| Formula | System | Theory | Remark | Result |
|---|---|---|---|---|
| the reaction Ta(N(CH3)2)(NH)* → Ta(N(CH3)2)* + NH* on N-terminated ε-TaN(10-11) | - | RPBE//rev-vdW-DF2 | the saddle has no imaginary mode on a rigid slab | activation energy from the adsorbed reactant 0.43 eV |
| the reaction Pt(CH2CHCH2)2* → Pt(CH2CHCH2)* + CH2CHCH2* on Si-terminated PtSi(011) (axes b < a < c) | - | rev-vdW-DF2 | this method missed its lab check | activation energy from the adsorbed reactant 0.56 eV; apparent activation barrier, referenced to the gas-phase reactant -3.32 eV |
| reaction Ru(CH3)Cp(CO)2* → Ru(CH3)Cp(CO)* + CO* on Ru(0001) | - | optB88-vdW//rev-vdW-DF2 | the same calculation in rev-vdW-DF2 missed its lab check; the saddle has no imaginary mode on a rigid slab; it probably has a faster way to split | activation energy from the adsorbed reactant 0.07 eV; apparent activation barrier, referenced to the gas-phase reactant -2.58 eV |
| Al(N(CH3)2)2F* → Al(N(CH3)2)2* + F* on the Al-terminated RuAl(100) surface | - | optB88-vdW//rev-vdW-DF2 | the same calculation in rev-vdW-DF2 missed its lab check | activation energy from the adsorbed reactant 1.18 eV; apparent activation barrier, referenced to the gas-phase reactant -2.30 eV |
| Mo(C2H5)* → Mo* + C2H5* on the Mo(110) surface | - | r²SCAN+rVV10//rev-vdW-DF2 | the same calculation in rev-vdW-DF2 missed its lab check | activation energy from the adsorbed reactant 0.15 eV |
| reaction Mo(C6H6)2* → Mo(cyclo[CCHCHCHCHCH])(C6H6)* + H* on Si-terminated Mo3Si(110) | - | optB88-vdW//rev-vdW-DF2 | the same calculation in rev-vdW-DF2 missed its lab check; the barrier may be too low, as DFT didn't follow the whole path | activation energy from the adsorbed reactant 0.70 eV; apparent activation barrier, referenced to the gas-phase reactant -0.40 eV |
| surface reaction SiHOC(CH3)(CHC(CH3)(O))_ads → acac_ads + SiH_ads on Ni(111) | acac: acetylacetonate | rev-vdW-DF2 | this method missed its lab check | activation energy from the adsorbed reactant 0.75 eV |
| the reaction SiCl2* → SiCl* + Cl* on Si-terminated MnP-type RhSi(011) (axes b < a < c) | - | rev-vdW-DF2 | this method missed its lab check | activation energy from the adsorbed reactant 0.29 eV; apparent activation barrier, referenced to the gas-phase reactant -2.42 eV |
| the reaction Al(CH3)I* → AlI* + CH3* on Al-terminated θ-CuAl2(001) | - | RPBE//rev-vdW-DF2 | - | activation energy from the adsorbed reactant 0.77 eV |
| *Mo(NH)Br2 → *Mo(HBr)NBr on β-Mo2N(001) (Mo/N termination) | - | r²SCAN+rVV10//rev-vdW-DF2 | the same calculation in rev-vdW-DF2 missed its lab check | activation energy from the adsorbed reactant 2.63 eV |
| reaction Rh(acac)3* → Rh(CH3C(O)CHC(CH2)O)(acac)2* + H* on Rh(111) precovered with 3.8 NH per nm² | 1.57 nm² cell, acac: acetylacetonate | r²SCAN+rVV10//rev-vdW-DF2 | the same calculation in rev-vdW-DF2 missed its lab check on clean surfaces' barriers; the slab's lower magnetic state isn't used | activation energy from the adsorbed reactant 0.50 eV; ΔETS relative to the clean surface (gas-phase reference for both) 1.16 eV |
| reaction HCl* → Cl* + H* on Si-terminated C54-TiSi2(111) precovered with 8.8 Si per nm² | supercell area of 1.36 nm² | rev-vdW-DF2 | this method missed its lab check on clean surfaces' barriers | activation energy from the adsorbed reactant 0.35 eV; reverse barrier height, Eb,rev, from products at infinite separation on the surface 1.30 eV; apparent activation barrier, referenced to the gas-phase reactant 0.10 eV; ΔETS relative to the clean surface (gas-phase reference for both) 0.24 eV |